Formula	Space group	System	Theory	Remark	Result
PdTe2 (palladium ditelluride)	P-3m1	+1.2% (0001) biaxial strain	r2SCAN	-	electronic density of states near the Fermi level (within about 0.2 eV) 0.457 states/eV per atom; average v_F 6.452 10⁵ m/s; total energy per atom referenced to zero strain 2.780 meV per atom; mean in-plane stress σ_∥ (positive = tensile) 1.457 GPa
FePt2Ni	P4/mmm	+2.4% uniaxial strain along [001], other dimensions held	PBE	-	electronic density of states near the Fermi level (within about 0.2 eV) 1.103 states/eV per atom; average v_F 3.499 10⁵ m/s; spin polarization ratio near the Fermi energy -50.55 %; largest single-site spin moment (m_max) 2.993 Bohr magnetons; total energy per atom referenced to zero strain 6.701 meV per atom; σ_uniaxial (tensile > 0) 6.517 GPa
MoW3Se12	P4/mmm	-	PBEsol	doubtful	electronic density of states near the Fermi level (within about 0.4 eV) 0.697 states/eV per atom
CoIrRuW	Pmmm	using the NbRuIrCo cell parameters	LDA	-	electronic density of states near the Fermi level (within about 0.2 eV) 0.533 states/eV per atom; average v_F 4.732 10⁵ m/s; largest single-site spin moment (m_max) 0.000 Bohr magnetons